r²SCAN predicts that amorphous Fe81B13.5Si3.5C2 (remark: a learned potential made the glass) has a harmonic specific heat at 100 K of 0.236 J/(g K), a harmonic specific heat at 150 K of 0.334 J/(g K), a harmonic specific heat at 200 K of 0.393 J/(g K), a harmonic specific heat at 250 K of 0.429 J/(g K), a harmonic specific heat at 300 K of 0.452 J/(g K) and a harmonic specific heat at 400 K of 0.479 J/(g K).

r2SCAN+D3 predicts that a-Sb8Se81Si11 (remark: a learned potential made the glass) has a formation energy per atom of -0.120 eV atom⁻¹.

r2SCAN with HSE06's shift gives a-Ge24Se65Te11 (remark: a learned potential made the glass) a n (λ = 1550 nm) of 2.633.

r²SCAN gives Co74Si16Ta10 metallic glass (remark: a learned potential made the glass; some cells are partly ordered; this method failed its lab check) a κL(300 K) of 0.71 W/mK.

HSE gives silicon replacing oxygen (Si(O)) in a-O0.6Y0.4 (remark: this method failed its lab check; a learned potential made the glass) a site-to-site standard deviation of the ε(+2/+1) transition level relative to the valence band maximum of 0.43 eV, a site-to-site standard deviation of the ε(+1/0) transition level relative to the valence band maximum of 0.31 eV, a site-to-site standard deviation of the ε(0/-1) transition level relative to the valence band maximum of 0.34 eV, a site-to-site standard deviation of the ε(-1/-2) transition level relative to the valence band maximum of 0.55 eV, a site-to-site standard deviation of the ε(+2/0) transition level relative to the valence band maximum of 0.27 eV and a site-to-site standard deviation of the ε(0/-2) transition level relative to the valence band maximum of 0.35 eV.

r2SCAN+rVV10 predicts that amorphous Sb47Te53 (remark: a learned potential made the glass; its conductivities tend to be high) has a κ_min (Cahill-Pohl, 300 K) of 0.23 W/mK, a Cahill minimum lattice thermal conductivity κ_min at high temperature of 0.23 W/mK, a longitudinal acoustic (LA) sound velocity vLA of 2.18 km s⁻¹ and a transverse sound velocity vt of 1.15 km s⁻¹.

r2SCAN+rVV10 predicts that a-Sn0.45Zn0.4W0.15O1.75 (remark: a learned potential made the glass) has a harmonic specific heat at 100 K of 0.174 J/(g K), a harmonic specific heat at 150 K of 0.251 J/(g K), a harmonic specific heat at 200 K of 0.310 J/(g K), a harmonic specific heat at 250 K of 0.354 J/(g K), a harmonic specific heat at 300 K of 0.387 J/(g K) and a harmonic specific heat at 400 K of 0.429 J/(g K).

r2SCAN+rVV10 predicts that a-Al0.65Si0.35OxNy (N/(N+O) = 0.37) (remark: a learned potential made the glass; this method failed its lab check; its conductivities tend to be low) has a κAF at 100 K of 0.529 W/mK, a κAF at 150 K of 0.836 W/mK, a κAF at 200 K of 1.07 W/mK, a κAF at 250 K of 1.24 W/mK, a κAF at 400 K of 1.53 W/mK and a κAF at 500 K of 1.63 W/mK.

r²SCAN predicts that an iron interstitial defect (Fe(i)) in a-O0.6667Ti0.3333 (site-averaged) (remark: the same calculation in HSE06 failed its lab check; a learned potential made the glass) has a transition level ε(+3/+4) measured from the VBM of 0.71 eV, a transition level ε(+2/+3) measured from the VBM of 1.83 eV, a transition level ε(+1/+2) measured from the VBM of 2.77 eV and a transition level ε(0/+1) measured from the VBM of 2.95 eV.

r²SCAN predicts that Ni0.75B0.25 metallic glass (remark: a learned potential made the glass) has a harmonic specific heat at 100 K of 0.224 J/(g K), a harmonic specific heat at 150 K of 0.322 J/(g K), a harmonic specific heat at 200 K of 0.384 J/(g K), a harmonic specific heat at 250 K of 0.424 J/(g K), a harmonic specific heat at 300 K of 0.450 J/(g K) and a harmonic specific heat at 400 K of 0.482 J/(g K).

r²SCAN gives amorphous Zr67Y26Si7 oxynitride with 36% N (remark: a learned potential made the glass) a zero-frequency dielectric constant of 25.905.

r2SCAN+rVV10 gives amorphous Si61Y39 oxynitride with 17% N (remark: a learned potential made the glass; this method failed its lab check; its conductivities tend to be low) a κAF at 100 K of 0.394 W/mK, a κAF at 150 K of 0.541 W/mK, a κAF at 200 K of 0.643 W/mK, a κAF at 250 K of 0.716 W/mK, a κAF at 400 K of 0.844 W/mK and a κAF at 500 K of 0.889 W/mK.